formula  symmetry  functional  remark  result
orthorhombic Pt2TaSi  Pmc21  PBE  -  density of states N(E) averaged over approximately EF ± 0.2 eV 0.490 states/eV per atom
hexagonal LiHg2  P6/mmm  PBEsol  -  density of states N(E) averaged over approximately EF ± 0.2 eV 0.300 states/eV per atom; isotropically averaged Drude plasma energy 7.101 eV; intraband plasma energy for polarisation parallel to the basal plane 6.686 eV; intraband plasma frequency ωp (E ∥ c) 7.865 eV; ρ0λ averaged over transport directions 11.75 10⁻¹⁶ Ω m²; ab-plane ρ × λ 12.79 10⁻¹⁶ Ω m²
tetragonal TaTiN2  P4/mmm  r²SCAN  -  density of states N(E) averaged over approximately EF ± 0.2 eV 0.420 states/eV per atom; mean Fermi speed 8.817 10⁵ m/s
rhombohedral GdYSb2  R-3m  r²SCAN  doubtful  density of states N(E) averaged over approximately EF ± 0.2 eV 0.108 states/eV per atom; DOS spin polarization near EF 19.04 %